Computed values

We ran r2SCAN+rVV10 on Se0.55Ge0.3Ga0.15 glass (remark: a learned potential made the glass) and found that its harmonic heat capacity (500 K) is 0.323 J/(g K) and its harmonic heat capacity (600 K) is 0.325 J/(g K).